First-principles data

When ordered ZnSiSb0.5As1.5 (C2) is calculated with r2SCAN + spin-orbit coupling, the spin-orbit split-off energy is 0.38 eV, the spin-orbit-induced spin splitting in the valence band is 3 meV, the spin-splitting parameter α of the valence band is 0.27 eV Å, the energy separation of the spin-split conduction bands is 0.00 meV and the conduction-band spin-splitting constant α is 0.05 eV Å.